r2SCAN gives a Zn atom (bonded to 5 O; 2.60 Å from the defect) at interstitial H (charge +1; as a hydroxyl; nearest metals Zn at 2.5 Å, Zn at 2.6 Å, In at 2.7 Å, Zn at 2.9 Å and Zn at 3.0 Å) in a-InGaZnO4 cooled at a rate of 3 × 10¹² K/s (remark: such values missed their lab check; a learned potential made the glass) a ⁶⁷Zn quadrupole coupling constant (C_Q) of 7.3 MHz and a quadrupolar asymmetry parameter η_Q of 0.60.